Simulation summary

CoNiAs2 [Pmma]; LAK; density of electronic states g(E) within roughly 0.4 eV on either side of the Fermi level 0.545 states/eV per atom